At the PBE level, YScAlN<sub>3</sub> (I4mm, #107) shows a lowest zone-center optical phonon frequency (negative if imaginary) of -222.5 cm-1.

According to r²SCAN, Sc<sub>4</sub>In<sub>3</sub>N<sub>7</sub> (C2/m, #12) has a lowest zone-center optical phonon frequency (negative if imaginary) of 138.7 cm-1, a ⟨ε<sub>∞</sub>⟩ of 8.400 and a long-wavelength refractive index n<sub>∞</sub> averaged over polarisation directions of 2.898.

According to PET-OMAD-S (machine-learned potential), Li<sub>3</sub>Cu<sub>3</sub>NAs (Pmmm, #47) has a lowest zone-center optical phonon frequency (negative if imaginary) of -242.3 cm-1.

According to MACE-MPA-0 (machine-learned potential), RuNiSi4 (R-3m) has a lowest zone-center optical phonon frequency (negative if imaginary) of 59.25 cm-1.